Computed values

The recoil ejection of N from the surface of Cl- and NH-bearing β-Si$_{3}$N$_{4}$(0001) (6.0 and 6.0 per nm² respectively) (N atom 1.73 Å below the topmost atom, with 3 N-Si bonds to the surface, recoil along the outward surface normal, 1.50 nm² cell, 0 K) was studied in r2SCAN molecular dynamics (remark: not checked against measurements), where its estimated final outward KE of ejected N following a recoil of 13.82 eV equals 0.21 eV and its estimated final outward KE of ejected N following a recoil of 15.63 eV equals 2.71 eV.